First-principles data

Crystal; Case; Theory; Remark; DOS within ~0.2 eV of EF [states/eV per atom]
Zn-In-Ga compound ZnInGa; (001)-oriented film, ca. 12 Å thick, in the ordered crystal's own setting, outermost Ga sites occupied by Al; HSE; doubtful; 0.306